Computed values

RPBE run on (10-15) symmetric tilt boundary about the [1-210] axis in hexagonal close-packed Ti (remark: not checked against measurements; the work of separation may be too high; may not be converged) finished: work of separation into two free surfaces = 2.97 J/m2